First-principles data

Q: What does PBEsol give for HfMoN2 (P-6m2)?
A: The Debye temperature Θ_D from the average sound velocity is 610.8 K.

Task: estimate the revPBE+D3(BJ) result for BN (P6_3/mmc).
Answer: ΔE relative to the ZB phase 1758 meV/atom